Simulation summary

According to r2SCAN+rVV10//rev-vdW-DF2, the surface reaction CH₃CH₂I(ad) → C₂H₅(ad) + I(ad) on ethylbenzene-modified Ru(0001) (1.3 molecules nm⁻²) (1.59 nm² cell, PhEt: ethylbenzene) (remark: the same calculation in rev-vdW-DF2 missed its lab check on clean surfaces' barriers; the clean surface's cell may differ in width) has a transition-state destabilisation relative to the clean surface, both energies referenced to the gas (positive = less stable) of 0.49 eV.
According to r2SCAN+rVV10//rev-vdW-DF2, the reaction MoH2Cp2* → MoH2(Cp)* + (Cp)* on Mo(110) precovered with 11.4 NH per nm² (1.75 nm² surface supercell) (remark: the same calculation in rev-vdW-DF2 missed its lab check on clean surfaces' barriers; the clean surface was searched harder than the layer; it binds differently on the clean surface) has a transition-state destabilisation relative to the clean surface, both energies referenced to the gas (positive = less stable) of 5.64 eV.
According to RPBE//rev-vdW-DF2, the reaction Ir(EtCp)(cod)* + O* → Ir(cyclo[CCH2CH2CHCHCH2CH2CH])(EtCp)* + OH* on Ir(111) precovered with 5.0 O per nm² (1.61 nm² cell, cod: 1,5-cyclooctadiene) (remark: a lower path, on which other bonds change too, may exist; only an estimate, as no saddle converged; the clean surface's cell may differ in width) has a transition-state destabilisation relative to the clean surface, both energies referenced to the gas (positive = less stable) of 0.44 eV.
At the rev-vdW-DF2 level, the reaction Rh(hfac)(CO)2* → Rh(CO)2* + hfac* on Rh(111) precovered with 2.5 I per nm² (1.57 nm² cell, hfac: hexafluoroacetylacetonate) (remark: this method missed its lab check on clean surfaces' barriers; the barrier may be too high, as the path starts above the reactants' lowest state; the clean surface's cell may differ in width) shows a transition-state destabilisation relative to the clean surface, both energies referenced to the gas (positive = less stable) of 0.29 eV.